DFT results

Q: What does r²SCAN+rVV10 give for the (10-14) facet of TlGa2(BO3)3 (P-62c)?
A: The semilocal electron affinity χ = E_vac − E_C is 5.39 eV and the depth of the valence band maximum below the vacuum level in semilocal DFT is 7.95 eV.

Task: estimate the r²SCAN+U+rVV10 result for the (0001) facet of Ni2TiRe2TeO14 (P-31c).
Answer: semilocal electron affinity χ = E_vac − E_C 6.46 eV and depth of the valence band maximum below the vacuum level in semilocal DFT 9.22 eV

Task: estimate the r²SCAN+rVV10 result for the (101) facet of Li2TlCa4InO8 (Cmmm) (remark: the crystal distorts in a learned potential).
Answer: semilocal electron affinity χ = E_vac − E_C 2.63 eV and depth of the valence band maximum below the vacuum level in semilocal DFT 4.50 eV

Task: estimate the r2SCAN result for the (01-12) facet of BaBON (R-3c) (remark: about 1.4 eV more on a face of like energy; the crystal distorts in a learned potential).
Answer: semilocal electron affinity χ = E_vac − E_C -0.56 eV and depth of the valence band maximum below the vacuum level in semilocal DFT 2.62 eV